First-principles data

Task: estimate the r2SCAN+rVV10 result for SbN2Se2 (C2/m).
Answer: nearest neighbours (N–N) 1.09 Å and nearest neighbours (Sb–Se) 2.77 Å